a-SiO2 (4.1 OH/nm²), band of the umbrella of CH3 bonded to Si (2 modes per cell) at the reacting site after the step O-H* + SiMe3(OMe) → O-SiMe2(OMe)* + CH4, supercell cross-section 1.5 nm²; rev-vdW-DF2 (remark: such values missed their lab check in r2SCAN+rVV10; one small patch, and a learned potential made the glass; the product may have lower forms); harmonic wavenumber (intensity-weighted mean) 1253 cm-1
a-InGaZnO4 (6.9 OH/nm²), band of the bend of OH bonded to Ga and Mo (the higher in wavenumber of 2 such; one mode per cell) at the reacting site after the step O-H* + MoO2Cl2 → O-MoO2Cl* + HCl, supercell cross-section 1.2 nm²; r2SCAN+rVV10 (remark: such values missed their lab check in r2SCAN+rVV10; one small patch, and a learned potential made the glass; the product may have lower forms); harmonic wavenumber 893 cm-1; harmonic wavenumber with D in place of H 680 cm-1
hydroxylated α-Al2O3(0001), with 15.3 bridging OH per nm², band of the O-H stretch of hydrogen-bonded OH bonded to two Al and Zn (the lower in wavenumber of 2 such; one mode per cell) at the reacting site after the step O-SiMe3* + ZnEt2 → O-ZnEt* + SiMe3Et (earlier: SiMe3(NMe2) binds at O-H and loses NMe2 as HNMe2), 1.4 nm² cell; rev-vdW-DF2 (remark: such values missed their lab check in r2SCAN+rVV10; the product may have lower forms); harmonic wavenumber 3366 cm-1
polar orthorhombic hafnium oxide (space group No. 29), point defect C_{O}, charge +2, at a 4-fold site of O, C1 symmetry, local vibrational mode: the 2nd highest of 2, an asymmetric O-C-Hf stretch; PBEsol at r2SCAN's lattice (remark: its lab check passed, but had no case like this; may lie within the host's longitudinal optical band); harmonic wavenumber 834 cm-1